First-principles data

Within DFT-PBEsol, Th2BiO2I (space group P4mm, no. 99) is found to have a C33 of 68.97 GPa, a C44 of 63.20 GPa, a polycrystalline Poisson's ratio ν (Hill average) of 0.216, a vL (polycrystal) of 3.574 km s⁻¹, a transverse acoustic velocity vT in polycrystalline form of 2.150 km s⁻¹ and a Debye temperature from elastic wave velocities of 252.8 K. NbW2ReS8 (space group Pmm2) (-0.8% biaxial strain in the (010) plane) was studied in r2SCAN+D3(BJ), where its unit cell dimension a equals 3.210 Å, its unit cell dimension b equals 12.01 Å, its lattice parameter c equals 5.509 Å, its density ρ equals 7.064 g/cm^3, its mean distance to the closest neighbouring atom equals 2.397 Å and its min. W–1NN distance equals 2.396 Å. InGa2N3 (space group Imm2) was studied in HSE06@PBE, where its theoretical smallest direct gap equals 1.616 eV. Within rigid-ion Morse (force field), Ba2SrZr3O9 (space group Cmmm, no. 65) (at 20 GPa) is found to have an average volume per atom of 13.4 Å3/atom. Within PW91, A15 Mo3Si (space group Pm-3n) is found to have a bulk modulus B0 of 250 GPa. Within DFT (LDA), BAlNP (space group R3m, no. 160) is found to have an average ε∞ of 7.203. Within DFT-PBEsol, cadmium germanium nitride (space group R3m, no. 160) (remark: doubtful) is found to have an avg. 1NN shell distance (Ge site) of 1.756 Å. Within DFT-r2SCAN, Pb2SnSeTe2 (space group Imm2, no. 44) (+1.6% biaxial strain in the (010) plane, other dimensions held) is found to have a mean distance to the closest neighbouring atom of 3.066 Å, a min. Sn–1NN distance of 3.079 Å and a longest Sn–X distance (X = first-shell neighbor) of 3.290 Å. Na3LiS4 (space group P3m1, no. 156) was studied in PET-OMat-S (machine-learned potential), where its average volume per atom equals 21.2 Å3/atom. Within DFT-PBEsol, Sc3InN4 (space group R-3m) is found to have a formation enthalpy of -1.52 eV per atom. A sheet of W2MoSe6 (on the lattice of W2MoS6) was studied in DFT-PBE, where its ionization potential (IP) equals 5.00 eV. AsMnO3 (space group I4mm, no. 107) (on the lattice of SbMnO3) was studied in DFT-PBE, where its density of states within about 0.4 eV of the Fermi energy equals 0.193 states/eV per atom, its DOS spin polarization near EF equals 66.60 % and its highest spin moment of any atom equals 4.387 μB.